DFT results

| formula | space group | system | method | remark | result |
|---|---|---|---|---|---|
| trigonal Ag$_{2}$IrF$_{6}$ | P$\bar{3}$1m, #162 | $\mathrm{O_{i}}^{0}$ defect, 27-atom host supercell | r2SCAN+rVV10 | - | density of states within about 0.4 eV of the Fermi energy 0.403 states/eV per atom; electron spin polarization in an energy window around E$_{F}$ -27.20 %; total magnetic moment per cell 4.391 Bohr magnetons; maximum local spin moment 0.695 Bohr magnetons |
| orthorhombic MoSTe | Imm2, #44 | atomically thin sheet, thickness of 2 layers | r2SCAN meta-GGA | - | E$_{vac}$ − E$_{VBM}$ 5.12 eV |
| rhombohedral SnGe$_{3}$Te$_{4}$ | R3m, #160 | - | PBE0 | - | calculated maximum gap around the Fermi energy 0.860 eV; calculated gap between the highest occupied and lowest unoccupied levels 0.860 eV |
| rhombohedral BaMgCu$_{2}$(11$\bar{2}$0) slab | R$\bar{3}$m, #166 | thickness t = 6.8 Å | SevenNet-l3i5 (machine-learned potential) | - | surface energy 0.53 J/m^2 |
| monoclinic EuTiO$_{3}$Cl | C2/m, #12 | - | SevenNet-l3i5 (machine-learned potential) | - | heat of formation -2.77 eV/atom |
| tetragonal Pd$_{9}$AgSn$_{2}$ | P4/mmm, #123 | $\mathrm{Cu_{Pd}}$ defect (site 2 of 4), 1 out of 18 | MACE-MPA-0 (machine-learned potential) | - | substitution energy E$_{sub}$ 0.32 eV |
| PbSnS2 | C2/m | - | HSE06 hybrid DFT | - | calculated E$_{g}$ (direct) 0.191 eV |
| monoclinic CsVSe$_{2}$(001) slab | C2/c, #15 | thickness t = 10.6 Å | HSE06 hybrid DFT | doubtful: this k-mesh is coarse for a metal | CBM depth below vacuum 3.25 eV |
| tetragonal YVO$_{4}$ | I4$_{1}$/amd, #141 | $\mathrm{Pt_{V}}$ defect, 25% Pt doping | DFT (PBEsol) | - | total magnetic moment per cell 0.998 Bohr magnetons; maximum local spin moment 0.426 Bohr magnetons |
| tetragonal MnPdNiAu | I$\bar{4}$m2, #119 | $\mathrm{Pt_{Ni}}$ defect, 1 out of 8 | r2SCAN+rVV10 | doubtful | density of states within about 0.4 eV of the Fermi energy 0.649 states/eV per atom; electron spin polarization in an energy window around E$_{F}$ -8.53 %; total magnetic moment per cell 0.958 Bohr magnetons; maximum local spin moment 4.189 Bohr magnetons |
| orthorhombic Fe$_{3}$B(010) slab | Pnma, #62 | thickness t = 6.5 Å | HSE12s | doubtful: it includes the strain energy of another functional's geometry | surface energy 2.03 J/m^2 |
| monoclinic K$_{2}$IrO$_{4}$ | C2/m, #12 | $\mathrm{V_{O}}^{0}$ defect (next to 1 Ir), 28 atoms per supercell, pure elements as reference | HSE06 hybrid DFT | doubtful: it includes the strain energy of another functional's geometry | formation energy 1.23 eV |